ordered HgS0.5Te0.5 (space group Pmn21) was studied in DFT-PBEsol, where its formation enthalpy equals -0.1 eV/atom.
Ti4TaNbMoAl9 (space group Pmmm) was studied in DFT (LDA), where its formation enthalpy equals -0.4 eV/atom.
ordered Ta0.5Nb0.5As0.5P0.5 (space group Pc) was studied in MACE-MPA-0 (machine-learned potential), where its formation enthalpy equals -0.7 eV/atom.
Within MS2, TiTaSi4 (space group P21/m) (remark: doubtful: it includes the strain energy of another functional's geometry) is found to have a formation enthalpy of -0.3 eV/atom.
Within DFT (LDA), TiZrO4 (space group P21) is found to have a formation enthalpy of -3.6 eV/atom. When TiZrO4 (Pbcn) is measured, the formation enthalpy is -2024.1 kJ/mol (298 K).
Within SevenNet-0 (machine-learned potential), ordered Zn0.25Cd0.75O (space group P-43m) is found to have a formation enthalpy of -1.1 eV/atom.
Mg2ZnO3 (space group C2/m) was studied in DFT-PBE, where its formation enthalpy equals -2.3 eV/atom.
Within DFT-r2SCAN, ordered InP0.6Sb0.4 (space group R3m) is found to have a formation enthalpy of -0.3 eV/atom.
Within PET-OMAD-S (machine-learned potential), AgHf2N3 (space group R-3m) is found to have a formation enthalpy of -1.3 eV/atom.
Within DFT-r2SCAN, Ga3Al3Sb5P (space group Cm) (remark: doubtful: it includes the strain energy of another functional's geometry) is found to have a formation enthalpy of -0.3 eV/atom.
Within DFT (LDA), Mn3VIn2B4 (space group Cm) (remark: doubtful: it includes the strain energy of another functional's geometry) is found to have a formation enthalpy of -0.3 eV/atom.
Within DFT-PBEsol, InGaAlP3 (space group P3m1) is found to have a formation enthalpy of -0.4 eV/atom.
SnSiO4 (space group Pc) was studied in DFT-r2SCAN, where its formation enthalpy equals -2.2 eV/atom.
Pt2Mo-type VNi2 (space group Immm) was studied in DFT-PBEsol, where its formation enthalpy equals -0.3 eV/atom.
A sheet of BiSbSe3 (space group R3m) (1 layer) was studied in PET-OMat-S+D3(BJ) (machine-learned potential), where its formation enthalpy equals -0.3 eV/atom.
Within PET-MAD-S 1.6 (machine-learned potential), Rb4IrAuC4 (space group P-3m1) is found to have a formation enthalpy of 0.0 eV/atom.
Within r2SCAN+rVV10, WAs (space group P63mc) (remark: doubtful: it includes the strain energy of another functional's geometry) is found to have a formation enthalpy of 0.5 eV/atom.
TiTaGe2Si2 (space group F222) was studied in DFT-PBEsol, where its formation enthalpy equals -0.5 eV/atom.
RbAlHf2S4O2 (space group Cmmm) was studied in SevenNet-l3i5+D3(BJ) (machine-learned potential), where its formation enthalpy equals -1.9 eV/atom.
Within DFT-PBEsol, BaSrZrSnO6 (space group F-43m) is found to have a formation enthalpy of -2.9 eV/atom.
Within DFT-PBEsol, TlNaF2 (space group R-3m) is found to have a formation enthalpy of -2.1 eV/atom.
Within DFT-PBEsol, ThCu2 (space group P6/mmm) is found to have a formation enthalpy of -0.2 eV/atom.
Within PET-OMAD-S (machine-learned potential), NaYBi (space group I4/mmm) is found to have a formation enthalpy of -0.5 eV/atom.
Within DFT (LDA), a sheet of NiSO (space group R3m) (thickness 1 layer) is found to have a formation enthalpy of -0.5 eV/atom.
Within SevenNet-0 (machine-learned potential), ScGaIn2O6 (space group R3) is found to have a formation enthalpy of -2.1 eV/atom.
WReS4 (space group Cm) was studied in SevenNet-l3i5 (machine-learned potential) (remark: doubtful: it includes the strain energy of another functional's geometry), where its formation enthalpy equals -0.6 eV/atom.
A sheet of WSSe (space group Pm) (1 layer) was studied in PBE+D3(BJ), where its formation enthalpy equals -0.6 eV/atom.
Within DFT-PBEsol, CaCdF4 (space group C2/m) is found to have a formation enthalpy of -3.1 eV/atom.
Co3Ni2Si10 (space group R-3m) was studied in DFT (LDA) (remark: doubtful: it includes the strain energy of another functional's geometry), where its formation enthalpy equals -0.6 eV/atom.
Within DFT-r2SCAN, Ir4C (space group Pm-3m) (remark: doubtful: it includes the strain energy of another functional's geometry) is found to have a formation enthalpy of 0.7 eV/atom.
Within SevenNet-l3i5 (machine-learned potential), HfNbCN (space group P3m1) is found to have a formation enthalpy of -1.1 eV/atom.
Within DFT-r2SCAN, Rb2SiF6 (space group Fm-3m) is found to have a formation enthalpy of -3.4 eV/atom. When it is measured, the formation enthalpy is -678.4 kcal/mol, or -3.269 eV/atom (298 K).